Simulation summary

compound; case; method; remark; result
isolated neutral Be–I atom pair; lowest-energy electronic solution found, vs. two non-interacting atoms; scalar-relativistic ωB97M-V; not checked against measurements; "two-body interaction energy at 1.6 Å separation 2.061 eV; two-body interaction energy at 1.8 Å separation -1.063 eV; two-body interaction energy at 2 Å separation -2.246 eV"
an isolated pair of neutral P and Mo atoms; lowest electronic state found, relative to the separate atoms; scalar-relativistic r2SCAN; not checked against measurements; "two-body interaction energy at 0.5 Å separation 1187.3 eV; two-body interaction energy at 0.6 Å separation 677.6 eV; two-body interaction energy at 0.7 Å separation 417.9 eV; two-body interaction energy at 0.8 Å separation 266.9 eV; two-body interaction energy at 0.9 Å separation 170.8 eV; two-body interaction energy at 1 Å separation 107.9 eV"
isolated neutral Li–Ni atom pair; lowest-energy electronic solution found, vs. two non-interacting atoms; scalar-relativistic LDA; not checked against measurements; "two-body interaction energy at 1.3 Å separation 1.205 eV; two-body interaction energy at 1.4 Å separation 0.296 eV; two-body interaction energy at 1.5 Å separation -0.359 eV; two-body interaction energy at 1.6 Å separation -1.091 eV; two-body interaction energy at 1.8 Å separation -1.966 eV"
an isolated pair of neutral B and Ga atoms; lowest electronic state found, relative to the separate atoms; scalar-relativistic Hartree-Fock; not checked against measurements; "two-body interaction energy at 0.1 Å separation 10849.9 eV; two-body interaction energy at 0.125 Å separation 7530.3 eV; two-body interaction energy at 0.15 Å separation 5450.5 eV; two-body interaction energy at 0.2 Å separation 3091.3 eV; two-body interaction energy at 0.25 Å separation 1906.9 eV; two-body interaction energy at 0.3 Å separation 1263.9 eV"
isolated neutral Si–Ge atom pair; lowest-energy electronic solution found, vs. two non-interacting atoms; scalar-relativistic LDA; not checked against measurements; "two-body interaction energy at 1.8 Å separation -2.011 eV; two-body interaction energy at 2 Å separation -3.497 eV"
an isolated pair of neutral Si and Mo atoms; lowest electronic state found, relative to the separate atoms; scalar-relativistic ωB97M-V; not checked against measurements; "two-body interaction energy at 0.2 Å separation 10746.1 eV; two-body interaction energy at 0.25 Å separation 6584.4 eV; two-body interaction energy at 0.3 Å separation 4300.8 eV; two-body interaction energy at 0.35 Å separation 2974.7 eV; two-body interaction energy at 0.4 Å separation 2144.5 eV; two-body interaction energy at 0.45 Å separation 1552.5 eV"
isolated system of two neutral cobalt atoms; lowest-energy electronic solution found, vs. two non-interacting atoms; scalar-relativistic r2SCAN; not checked against measurements; "two-body interaction energy at 0.25 Å separation 7821.5 eV; two-body interaction energy at 0.3 Å separation 5049.6 eV; two-body interaction energy at 0.35 Å separation 3439.6 eV; two-body interaction energy at 0.4 Å separation 2421.0 eV; two-body interaction energy at 0.45 Å separation 1658.0 eV; two-body interaction energy at 0.5 Å separation 1152.2 eV"
isolated neutral Sc–Fe atom pair; lowest-energy electronic solution found, vs. two non-interacting atoms; scalar-relativistic ωB97M-V; not checked against measurements; "two-body interaction energy at 0.5 Å separation 1024.2 eV; two-body interaction energy at 0.6 Å separation 530.8 eV; two-body interaction energy at 0.7 Å separation 282.6 eV; two-body interaction energy at 0.8 Å separation 157.4 eV; two-body interaction energy at 0.9 Å separation 91.02 eV; two-body interaction energy at 1 Å separation 53.37 eV"
isolated neutral Ti–Zn atom pair; lowest-energy electronic solution found, vs. two non-interacting atoms; scalar-relativistic Hartree-Fock; not checked against measurements; "two-body interaction energy at 1.1 Å separation 59.88 eV; two-body interaction energy at 1.2 Å separation 40.71 eV; two-body interaction energy at 1.3 Å separation 28.10 eV; two-body interaction energy at 1.4 Å separation 19.72 eV; two-body interaction energy at 1.5 Å separation 14.16 eV; two-body interaction energy at 1.6 Å separation 10.36 eV"
an isolated pair of neutral C and Ba atoms; lowest electronic state found, relative to the separate atoms; scalar-relativistic LDA; not checked against measurements; "two-body interaction energy at 1.6 Å separation -0.281 eV; two-body interaction energy at 1.8 Å separation -2.422 eV; two-body interaction energy at 2 Å separation -3.102 eV"
isolated neutral Cl–Mo atom pair; lowest-energy electronic solution found, vs. two non-interacting atoms; scalar-relativistic r2SCAN; not checked against measurements; "two-body interaction energy at 0.25 Å separation 7759.5 eV; two-body interaction energy at 0.3 Å separation 5108.0 eV; two-body interaction energy at 0.35 Å separation 3561.6 eV; two-body interaction energy at 0.4 Å separation 2510.8 eV; two-body interaction energy at 0.45 Å separation 1786.6 eV; two-body interaction energy at 0.5 Å separation 1308.4 eV"
an isolated pair of neutral Pd atoms; lowest electronic state found, relative to the separate atoms; scalar-relativistic PBE0; not checked against measurements; "two-body interaction energy at 0.35 Å separation 8363.1 eV; two-body interaction energy at 0.4 Å separation 5729.6 eV; two-body interaction energy at 0.45 Å separation 4093.6 eV; two-body interaction energy at 0.5 Å separation 3024.8 eV; two-body interaction energy at 0.6 Å separation 1725.1 eV; two-body interaction energy at 0.7 Å separation 989.6 eV"
isolated neutral He–Os atom pair; lowest-energy electronic solution found, vs. two non-interacting atoms; scalar-relativistic Hartree-Fock; "not checked against measurements; lacks spin-orbit coupling, which matters here"; "two-body interaction energy at 0.6 Å separation 143.5 eV; two-body interaction energy at 0.7 Å separation 84.24 eV; two-body interaction energy at 0.8 Å separation 51.14 eV; two-body interaction energy at 0.9 Å separation 31.62 eV; two-body interaction energy at 1 Å separation 19.76 eV; two-body interaction energy at 1.1 Å separation 12.52 eV"
isolated neutral I–Os atom pair; lowest-energy electronic solution found, vs. two non-interacting atoms; scalar-relativistic r2SCAN; "not checked against measurements; lacks spin-orbit coupling, which matters here"; "two-body interaction energy at 2 Å separation 0.401 eV; two-body interaction energy at 2.2 Å separation -2.086 eV; two-body interaction energy at 2.4 Å separation -2.758 eV"
isolated neutral Se–Bi atom pair; lowest-energy electronic solution found, vs. two non-interacting atoms; scalar-relativistic PBE0; not checked against measurements; "two-body interaction energy at 0.8 Å separation 644.6 eV; two-body interaction energy at 0.9 Å separation 397.4 eV; two-body interaction energy at 1 Å separation 249.1 eV"
isolated neutral Ge–Au atom pair; lowest-energy electronic solution found, vs. two non-interacting atoms; scalar-relativistic PBE0; not checked against measurements; "two-body interaction energy at 1.4 Å separation 29.87 eV; two-body interaction energy at 1.5 Å separation 17.61 eV; two-body interaction energy at 1.6 Å separation 9.765 eV; two-body interaction energy at 1.8 Å separation 1.582 eV; two-body interaction energy at 2 Å separation -1.589 eV; two-body interaction energy at 2.2 Å separation -2.616 eV"
isolated neutral Fe–Bi atom pair; lowest-energy electronic solution found, vs. two non-interacting atoms; scalar-relativistic PBE0; not checked against measurements; "two-body interaction energy at 0.8 Å separation 487.4 eV; two-body interaction energy at 0.9 Å separation 304.9 eV"
an isolated pair of neutral Rb and Hf atoms; lowest electronic state found, relative to the separate atoms; scalar-relativistic PBE0; "not checked against measurements; lacks spin-orbit coupling, which matters here"; "two-body interaction energy at 1.8 Å separation 10.30 eV; two-body interaction energy at 2 Å separation 5.018 eV; two-body interaction energy at 2.2 Å separation 2.500 eV; two-body interaction energy at 2.4 Å separation 1.240 eV; two-body interaction energy at 2.6 Å separation 0.551 eV; two-body interaction energy at 2.8 Å separation 0.157 eV"
isolated neutral V–Rh atom pair; lowest-energy electronic solution found, vs. two non-interacting atoms; scalar-relativistic MP2; not checked against measurements; "two-body interaction energy at 0.8 Å separation 297.9 eV; two-body interaction energy at 0.9 Å separation 171.7 eV; two-body interaction energy at 1 Å separation 100.5 eV; two-body interaction energy at 1.1 Å separation 58.02 eV; two-body interaction energy at 1.2 Å separation 31.39 eV; two-body interaction energy at 1.3 Å separation 14.88 eV"
isolated neutral Sb–I atom pair; lowest-energy electronic solution found, vs. two non-interacting atoms; scalar-relativistic Hartree-Fock; not checked against measurements; "two-body interaction energy at 0.35 Å separation 9786.4 eV; two-body interaction energy at 0.4 Å separation 6872.0 eV; two-body interaction energy at 0.45 Å separation 4978.9 eV; two-body interaction energy at 0.5 Å separation 3690.3 eV; two-body interaction energy at 0.6 Å separation 2091.3 eV; two-body interaction energy at 0.7 Å separation 1243.2 eV"
isolated neutral Ge–Rh atom pair; lowest-energy electronic solution found, vs. two non-interacting atoms; scalar-relativistic Hartree-Fock; not checked against measurements; "two-body interaction energy at 0.3 Å separation 9008.7 eV; two-body interaction energy at 0.35 Å separation 6017.9 eV; two-body interaction energy at 0.4 Å separation 4189.6 eV; two-body interaction energy at 0.45 Å separation 3034.9 eV; two-body interaction energy at 0.5 Å separation 2175.9 eV; two-body interaction energy at 0.6 Å separation 1146.2 eV"
an isolated pair of neutral V and As atoms; lowest electronic state found, relative to the separate atoms; scalar-relativistic LDA; not checked against measurements; "two-body interaction energy at 1.2 Å separation 39.24 eV; two-body interaction energy at 1.3 Å separation 23.72 eV; two-body interaction energy at 1.4 Å separation 13.91 eV; two-body interaction energy at 1.5 Å separation 7.517 eV; two-body interaction energy at 1.6 Å separation 2.885 eV; two-body interaction energy at 1.8 Å separation -1.957 eV"
an isolated pair of neutral Mn and Ge atoms; lowest electronic state found, relative to the separate atoms; scalar-relativistic ωB97M-V; not checked against measurements; "two-body interaction energy at 2 Å separation -0.245 eV; two-body interaction energy at 2.2 Å separation -1.005 eV"
isolated neutral He–As atom pair; lowest-energy electronic solution found, vs. two non-interacting atoms; scalar-relativistic CCSD(T); not checked against measurements; "two-body interaction energy at 0.07 Å separation 8023.9 eV; two-body interaction energy at 0.1 Å separation 4704.3 eV; two-body interaction energy at 0.125 Å separation 3282.6 eV; two-body interaction energy at 0.15 Å separation 2391.0 eV; two-body interaction energy at 0.2 Å separation 1368.2 eV; two-body interaction energy at 0.25 Å separation 842.9 eV"